Relaxed structures from a DFT study of interstitial Li at the P core of the 30° Shockley partial in GaP (F-43m)

They can include metastable forms and reference structures, such as a clean host or a free molecule. Learned potentials proposed many of the starting structures, and made any amorphous part.

The defect in the dipole's cell (Ga288LiP288, charge -3), relaxed in r2SCAN:
577
Lattice="20.6184 -18.908 0.9328 19.5518 18.908 -0.8187 0 0 15.4207" pbc="T T T"
P 12.019 9.043 -0.341
Ga 27.633 9.862 -0.276
P 16.536 5.894 -0.175
Ga 25.447 6.688 -0.196
P 18.745 9.036 -0.155
P 25.422 9.042 -0.199
Ga 14.261 9.823 -0.222
P 14.285 12.19 -0.196
Ga 16.588 3.532 -0.114
Ga 23.29 3.537 -0.093
P 23.23 5.895 -0.145
Ga 18.765 6.675 -0.143
Ga 20.974 9.824 -0.148
P 20.981 12.181 -0.112
Ga 16.528 12.97 -0.122
Ga 23.208 12.979 -0.138
P 23.241 15.331 -0.062
Ga 14.564 0.381 0.038
P 16.584 15.33 -0.037
Ga 18.828 16.13 -0.009
P 12.4 -0.433 0.148
Ga 12.451 -2.791 0.245
Ga 25.825 -2.747 0.229
P 28.169 -6.672 0.393
Ga 10.305 -5.947 0.412
P 10.277 -3.625 0.41
P 30.424 -3.448 0.389
Ga 30.408 -5.837 0.483
P 8.078 -6.712 0.575
Ga 5.915 -2.758 0.719
Ga 32.692 -2.7 0.829
Ga 3.847 0.381 0.937
P 6.011 -0.415 0.986
P 39.601 -0.409 1.076
Ga 37.415 0.397 1.127
P 32.862 -0.353 1.23
P 4.082 2.75 1.184
Ga 6.371 3.48 1.308
Ga 33.165 3.607 1.443
P 6.401 5.869 1.36
P 33.204 5.954 1.475
Ga 8.65 6.645 1.512
P 10.98 2.673 1.646
P 30.952 2.89 1.609
Ga 28.763 6.742 1.607
P 28.749 9.082 1.626
Ga 10.895 9.856 1.561
P 9.057 -0.555 1.745
Ga 13.194 3.507 1.736
P 13.163 5.883 1.661
P 26.564 5.907 1.723
Ga 15.396 6.672 1.738
P 15.388 9.038 1.718
Ga 24.309 9.827 1.738
P 17.731 2.748 1.833
P 24.408 2.75 1.838
Ga 19.949 3.532 1.845
Ga 26.616 3.547 1.776
P 19.891 5.891 1.791
Ga 22.113 6.678 1.783
P 22.087 9.034 1.775
Ga 17.624 9.821 1.771
P 17.639 12.183 1.806
P 24.305 12.176 1.772
Ga 19.874 12.973 1.825
P 28.884 -0.39 1.881
Ga 24.533 0.39 1.936
P 19.919 15.332 1.906
Ga 22.154 16.137 1.887
P 15.682 -0.403 1.982
P 22.325 -0.404 1.97
Ga 11.153 0.304 2.022
Ga 17.873 0.389 1.964
P 18.007 -16.142 2.127
Ga 20.238 -15.349 2.104
P 20.236 -3.545 2.1
Ga 15.771 -2.762 2.103
Ga 22.456 -2.763 2.107
P 20.301 -12.985 2.173
Ga 15.868 -12.18 2.22
Ga 22.538 -12.204 2.193
P 15.872 -9.825 2.237
P 22.555 -9.839 2.211
Ga 18.092 -9.044 2.201
P 18.07 -6.686 2.178
P 24.782 -6.697 2.226
Ga 13.615 -5.914 2.231
Ga 20.291 -5.905 2.169
P 13.576 -3.564 2.173
P 26.972 -3.537 2.199
Ga 29.203 -2.709 2.239
Ga 30.936 0.632 2.241
Ga 11.426 -9.065 2.335
Ga 24.794 -9.065 2.263
P 11.413 -6.729 2.327
Ga 27.015 -5.9 2.293
P 29.283 -9.872 2.398
P 31.533 -6.668 2.445
Ga 9.179 -2.769 2.35
Ga 6.972 -5.928 2.529
P 6.98 -3.599 2.608
Ga 33.785 -5.911 2.654
P 33.834 -3.548 2.738
Ga 36.101 -2.778 2.832
P 2.708 -0.403 2.849
Ga 0.526 0.397 2.913
P 36.322 -0.419 3.038
Ga 7.33 0.29 3.009
Ga 34.136 0.362 3.131
P 7.511 2.685 3.249
P 34.247 2.752 3.327
Ga 32.098 6.74 3.419
Ga 9.783 3.433 3.507
Ga 29.888 3.705 3.548
P 9.782 5.836 3.469
P 29.861 6.027 3.538
P 12.019 9.045 3.514
Ga 12.013 6.661 3.562
Ga 14.259 9.828 3.634
Ga 27.639 9.848 3.576
P 14.367 2.739 3.695
P 27.729 2.762 3.696
Ga 16.587 3.529 3.741
P 16.536 5.892 3.68
P 23.233 5.893 3.709
Ga 18.764 6.675 3.712
Ga 25.45 6.691 3.656
P 18.745 9.035 3.7
P 25.422 9.043 3.654
Ga 20.974 9.824 3.707
P 14.28 12.197 3.662
P 20.981 12.181 3.742
Ga 16.524 12.973 3.737
Ga 23.208 12.978 3.715
Ga 27.8 0.379 3.825
P 21.077 2.745 3.783
Ga 23.289 3.535 3.76
P 16.575 15.334 3.827
P 23.24 15.331 3.791
Ga 18.82 16.132 3.849
P 12.353 -0.422 3.947
P 18.999 -0.4 3.902
P 25.606 -0.404 3.901
Ga 14.529 0.378 3.881
Ga 21.203 0.386 3.887
P 21.337 -16.142 4.024
Ga 23.592 -15.358 4.044
P 16.897 -3.545 4.038
Ga 19.106 -2.759 4.016
Ga 16.905 -15.349 4.071
P 16.966 -12.984 4.133
P 23.65 -12.99 4.121
Ga 19.191 -12.199 4.107
P 19.205 -9.835 4.127
Ga 21.434 -9.054 4.133
P 21.416 -6.692 4.107
Ga 16.949 -5.901 4.104
Ga 23.646 -5.914 4.137
P 23.59 -3.553 4.058
Ga 12.439 -2.776 4.093
Ga 25.816 -2.755 4.092
Ga 25.904 -12.229 4.204
P 25.923 -9.85 4.205
Ga 14.758 -9.041 4.174
P 14.737 -6.692 4.154
P 28.172 -6.672 4.246
P 30.437 -3.445 4.24
P 12.542 -9.826 4.252
Ga 28.165 -9.056 4.3
Ga 10.302 -5.942 4.263
Ga 30.412 -5.835 4.335
P 10.269 -3.618 4.254
P 8.081 -6.722 4.427
Ga 5.913 -2.759 4.569
Ga 32.727 -2.733 4.671
Ga 31.002 0.629 4.722
P 6.006 -0.412 4.819
Ga 3.845 0.387 4.782
P 39.573 -0.406 4.942
Ga 37.378 0.396 5.007
P 4.082 2.754 5.035
P 33.047 -0.411 5.077
Ga 6.371 3.488 5.148
P 6.4 5.874 5.212
Ga 33.186 3.612 5.274
P 33.212 5.957 5.323
P 30.987 2.874 5.425
Ga 8.65 6.648 5.361
Ga 10.895 9.857 5.415
P 10.98 2.68 5.496
P 13.164 5.884 5.515
Ga 28.759 6.75 5.491
P 28.748 9.088 5.495
P 9.054 -0.554 5.595
Ga 13.196 3.509 5.587
Ga 26.608 3.552 5.612
P 19.891 5.89 5.645
P 26.56 5.911 5.579
Ga 15.397 6.672 5.591
Ga 22.114 6.677 5.636
P 15.389 9.038 5.571
P 22.086 9.034 5.63
Ga 17.625 9.819 5.625
Ga 24.309 9.825 5.593
P 24.304 12.175 5.626
P 29.06 -0.34 5.728
P 17.732 2.747 5.688
P 24.402 2.75 5.694
Ga 19.95 3.531 5.701
P 17.641 12.18 5.659
Ga 19.875 12.972 5.678
Ga 22.153 16.135 5.738
P 15.671 -0.402 5.823
P 22.306 -0.407 5.837
Ga 11.151 0.312 5.838
Ga 17.868 0.388 5.812
Ga 24.504 0.39 5.814
P 19.92 15.33 5.758
P 17.998 -16.142 5.986
Ga 20.233 -15.349 5.96
P 20.299 -12.985 6.029
Ga 22.537 -12.203 6.047
P 18.07 -6.686 6.034
Ga 20.291 -5.906 6.026
P 13.572 -3.562 6.019
P 20.233 -3.547 5.958
Ga 15.768 -2.76 5.957
Ga 22.452 -2.764 5.965
Ga 15.874 -12.177 6.073
P 15.874 -9.824 6.093
P 22.556 -9.837 6.066
Ga 24.797 -9.06 6.118
Ga 18.093 -9.043 6.057
P 24.789 -6.69 6.081
Ga 13.614 -5.912 6.084
Ga 27.025 -5.889 6.146
P 26.994 -3.52 6.051
Ga 29.231 -2.677 6.088
Ga 11.424 -9.058 6.194
P 11.409 -6.72 6.182
Ga 9.178 -2.771 6.196
P 29.283 -9.87 6.253
P 31.53 -6.666 6.302
Ga 6.972 -5.934 6.377
Ga 33.781 -5.909 6.519
P 6.98 -3.603 6.455
P 33.823 -3.544 6.616
Ga 36.086 -2.766 6.697
P 2.709 -0.404 6.691
Ga 7.299 0.308 6.801
Ga 0.531 0.398 6.758
P 36.256 -0.401 6.929
Ga 34.051 0.423 7.049
P 7.506 2.689 7.093
P 34.234 2.788 7.192
P 9.78 5.837 7.322
Ga 32.097 6.723 7.271
Ga 9.78 3.435 7.351
Ga 29.893 3.598 7.383
P 29.877 5.953 7.384
Ga 12.014 6.662 7.415
P 12.019 9.045 7.368
Ga 27.633 9.862 7.434
P 14.367 2.74 7.548
P 27.709 2.776 7.542
P 16.536 5.893 7.534
Ga 25.447 6.689 7.514
P 25.422 9.043 7.511
Ga 14.262 9.824 7.488
P 14.285 12.191 7.515
Ga 27.875 0.423 7.619
P 21.077 2.744 7.64
Ga 16.589 3.53 7.596
Ga 23.29 3.537 7.617
P 23.23 5.895 7.566
Ga 18.765 6.675 7.566
P 18.745 9.035 7.555
Ga 20.974 9.823 7.562
P 20.979 12.18 7.597
Ga 16.529 12.97 7.588
Ga 23.206 12.974 7.569
P 23.232 15.328 7.646
P 25.664 -0.393 7.729
Ga 14.542 0.38 7.733
Ga 21.188 0.385 7.749
P 16.584 15.33 7.673
Ga 18.827 16.13 7.702
P 12.366 -0.436 7.758
P 18.984 -0.401 7.759
P 21.339 -16.141 7.877
Ga 23.593 -15.356 7.895
Ga 16.905 -15.344 7.931
P 16.893 -3.546 7.892
P 23.598 -3.547 7.911
Ga 12.442 -2.791 7.945
Ga 19.103 -2.76 7.872
Ga 25.825 -2.747 7.94
P 16.965 -12.981 7.99
P 23.65 -12.989 7.976
Ga 19.191 -12.197 7.964
P 19.206 -9.834 7.983
Ga 21.436 -9.053 7.989
Ga 14.755 -9.045 8.029
P 14.732 -6.692 8.009
P 21.419 -6.69 7.962
Ga 16.945 -5.903 7.959
Ga 23.65 -5.91 7.991
Ga 25.903 -12.23 8.057
P 25.922 -9.851 8.061
P 12.54 -9.839 8.104
P 28.169 -6.671 8.102
Ga 10.298 -5.934 8.119
P 10.262 -3.607 8.111
P 30.424 -3.448 8.099
Ga 28.162 -9.053 8.152
Ga 30.408 -5.836 8.192
P 8.076 -6.711 8.284
Ga 5.909 -2.787 8.418
Ga 32.693 -2.7 8.539
P 5.971 -0.425 8.605
Ga 3.81 0.392 8.637
P 39.601 -0.409 8.789
Ga 37.415 0.397 8.839
P 32.863 -0.353 8.941
P 4.079 2.754 8.892
Ga 6.371 3.486 8.994
P 6.398 5.872 9.068
Ga 33.166 3.606 9.153
P 33.204 5.954 9.185
Ga 8.643 6.657 9.204
P 10.983 2.687 9.348
P 30.953 2.889 9.319
Ga 28.763 6.742 9.318
P 28.749 9.083 9.337
Ga 10.896 9.858 9.27
Ga 13.207 3.514 9.443
P 13.165 5.887 9.369
P 26.563 5.907 9.433
Ga 15.4 6.673 9.447
P 15.389 9.039 9.428
Ga 24.309 9.828 9.448
P 9.055 -0.532 9.497
P 17.73 2.747 9.543
P 24.408 2.75 9.549
Ga 26.616 3.547 9.486
P 19.89 5.891 9.501
Ga 22.113 6.678 9.493
P 22.087 9.035 9.485
Ga 17.625 9.822 9.481
P 17.639 12.183 9.516
P 24.305 12.178 9.482
Ga 19.874 12.973 9.535
P 28.885 -0.39 9.592
Ga 11.211 0.303 9.633
Ga 24.534 0.39 9.646
Ga 19.949 3.531 9.555
P 19.918 15.332 9.617
Ga 22.154 16.134 9.599
P 15.659 -0.402 9.685
P 22.325 -0.404 9.681
Ga 17.858 0.388 9.671
P 18.007 -16.142 9.838
Ga 20.237 -15.349 9.814
P 20.236 -3.546 9.811
Ga 15.766 -2.761 9.811
Ga 22.456 -2.763 9.818
P 20.301 -12.985 9.884
Ga 15.869 -12.18 9.931
Ga 22.537 -12.204 9.904
P 15.872 -9.825 9.948
P 22.555 -9.839 9.922
Ga 18.093 -9.044 9.912
P 18.07 -6.686 9.888
P 24.782 -6.697 9.937
Ga 13.612 -5.909 9.941
Ga 20.292 -5.905 9.88
P 13.568 -3.556 9.879
P 26.973 -3.537 9.909
Ga 29.203 -2.709 9.95
Ga 11.425 -9.062 10.043
Ga 24.794 -9.064 9.974
P 11.409 -6.723 10.032
Ga 27.016 -5.901 10.003
Ga 30.936 0.632 9.952
P 29.282 -9.864 10.106
Ga 9.177 -2.769 10.061
P 31.533 -6.666 10.155
Ga 6.972 -5.929 10.236
P 6.978 -3.594 10.316
Ga 33.785 -5.911 10.365
P 33.835 -3.547 10.449
Ga 36.102 -2.778 10.543
P 2.715 -0.405 10.565
Ga 7.121 0.276 10.568
Ga 0.529 0.396 10.626
P 36.323 -0.419 10.75
Ga 34.137 0.362 10.843
P 7.508 2.679 10.953
P 34.248 2.752 11.038
Ga 32.098 6.74 11.128
Ga 9.795 3.517 11.193
P 9.779 5.879 11.178
P 29.861 6.027 11.248
P 12.021 9.051 11.225
Ga 29.888 3.705 11.258
Ga 12.029 6.67 11.274
Ga 14.262 9.83 11.345
Ga 27.638 9.848 11.286
P 14.368 2.739 11.403
P 27.729 2.762 11.407
P 16.536 5.892 11.39
P 23.233 5.893 11.419
Ga 18.765 6.674 11.422
Ga 25.45 6.691 11.367
P 18.745 9.035 11.41
P 25.422 9.043 11.365
Ga 20.974 9.823 11.417
P 14.281 12.199 11.372
Ga 16.526 12.974 11.448
Ga 23.209 12.977 11.426
Ga 27.801 0.379 11.535
P 21.076 2.745 11.494
Ga 16.591 3.53 11.452
Ga 23.288 3.535 11.471
P 20.981 12.181 11.452
P 16.577 15.334 11.538
P 23.24 15.33 11.503
P 18.993 -0.4 11.608
P 25.607 -0.404 11.611
Ga 14.519 0.378 11.594
Ga 21.199 0.386 11.595
Li 9.491 0.782 11.592
Ga 18.822 16.132 11.561
P 21.338 -16.142 11.734
P 16.894 -3.544 11.746
Ga 19.105 -2.759 11.725
P 12.328 -0.411 11.661
Ga 23.592 -15.358 11.757
Ga 16.906 -15.35 11.782
P 16.966 -12.985 11.844
P 23.651 -12.991 11.833
Ga 19.191 -12.199 11.818
P 19.205 -9.836 11.838
Ga 21.434 -9.054 11.844
P 21.416 -6.693 11.817
Ga 16.948 -5.901 11.813
Ga 23.647 -5.914 11.848
P 23.591 -3.553 11.769
Ga 12.438 -2.773 11.803
Ga 25.817 -2.755 11.803
Ga 25.903 -12.229 11.917
P 25.923 -9.851 11.916
Ga 14.758 -9.039 11.883
P 14.735 -6.688 11.863
P 12.542 -9.826 11.959
Ga 28.163 -9.055 12.012
P 28.172 -6.671 11.957
Ga 10.301 -5.948 11.972
Ga 30.412 -5.836 12.046
P 10.269 -3.622 11.96
P 30.437 -3.445 11.95
P 8.077 -6.72 12.138
Ga 5.913 -2.76 12.281
Ga 32.727 -2.733 12.382
Ga 31.001 0.629 12.433
P 6.028 -0.411 12.529
Ga 3.856 0.379 12.505
P 39.579 -0.406 12.655
Ga 37.382 0.395 12.719
P 4.084 2.75 12.747
P 33.047 -0.411 12.788
Ga 6.37 3.483 12.869
P 6.401 5.87 12.923
Ga 33.185 3.612 12.984
P 33.211 5.958 13.033
P 30.987 2.874 13.136
Ga 8.644 6.652 13.09
Ga 10.895 9.857 13.129
P 10.971 2.667 13.209
P 13.161 5.878 13.229
Ga 28.759 6.751 13.201
P 28.747 9.089 13.205
Ga 13.2 3.502 13.295
Ga 26.608 3.552 13.322
P 26.56 5.911 13.289
Ga 15.397 6.669 13.303
Ga 22.114 6.677 13.347
P 15.388 9.036 13.282
P 22.086 9.034 13.34
Ga 17.624 9.818 13.335
Ga 24.309 9.825 13.304
P 24.303 12.175 13.338
P 29.06 -0.34 13.438
P 17.732 2.747 13.399
P 24.402 2.75 13.404
Ga 19.95 3.531 13.411
P 19.891 5.89 13.356
P 17.641 12.179 13.369
Ga 19.875 12.972 13.39
P 9.106 -0.574 13.488
P 15.668 -0.402 13.533
P 22.305 -0.407 13.544
Ga 17.866 0.388 13.52
Ga 24.504 0.39 13.523
P 19.922 15.33 13.469
Ga 22.157 16.135 13.454
P 18 -16.143 13.696
Ga 20.234 -15.35 13.672
P 20.299 -12.986 13.74
P 18.069 -6.686 13.743
Ga 20.29 -5.905 13.736
P 13.57 -3.556 13.73
P 20.232 -3.547 13.667
Ga 15.768 -2.76 13.666
Ga 22.452 -2.764 13.674
Ga 11.228 0.281 13.672
Ga 15.873 -12.177 13.783
Ga 22.537 -12.204 13.76
P 15.873 -9.823 13.802
P 22.557 -9.837 13.777
Ga 24.797 -9.061 13.83
Ga 18.093 -9.043 13.767
P 24.789 -6.691 13.791
Ga 13.612 -5.909 13.793
P 26.994 -3.52 13.762
Ga 29.231 -2.677 13.798
Ga 11.425 -9.062 13.902
P 11.41 -6.724 13.89
Ga 27.025 -5.889 13.857
Ga 9.188 -2.829 13.916
P 29.282 -9.868 13.966
P 31.53 -6.666 14.013
Ga 6.97 -5.934 14.091
Ga 33.781 -5.909 14.23
P 6.975 -3.601 14.171
P 33.823 -3.545 14.326
Ga 36.086 -2.766 14.408
P 2.722 -0.406 14.413
Ga 0.542 0.397 14.471
P 36.256 -0.401 14.638
Ga 7.281 0.309 14.578
Ga 34.051 0.424 14.759
P 7.504 2.691 14.814
P 34.234 2.789 14.902
P 9.781 5.83 15.037
Ga 32.097 6.723 14.981
Ga 9.779 3.426 15.082
Ga 29.893 3.598 15.093
P 29.877 5.953 15.094
Ga 12.012 6.659 15.131
Ga 27.875 0.423 15.329
P 14.367 2.739 15.261
P 27.709 2.776 15.252
P 25.663 -0.393 15.438
P 21.077 2.745 15.351
P 18.987 -0.401 15.467
Ga 21.19 0.385 15.457
P 21.342 -16.142 15.587
Ga 23.596 -15.359 15.612
Ga 16.905 -15.344 15.642
P 16.893 -3.546 15.602
P 23.597 -3.547 15.621
Ga 19.103 -2.759 15.581
P 16.965 -12.98 15.7
P 23.652 -12.991 15.687
Ga 19.191 -12.197 15.674
P 19.206 -9.834 15.692
Ga 21.435 -9.052 15.699
Ga 14.755 -9.045 15.738
P 14.732 -6.693 15.717
P 21.419 -6.69 15.672
Ga 16.945 -5.903 15.668
Ga 23.65 -5.91 15.701
Ga 25.905 -12.233 15.773
P 25.923 -9.853 15.771
P 12.54 -9.839 15.815
Ga 28.163 -9.055 15.869
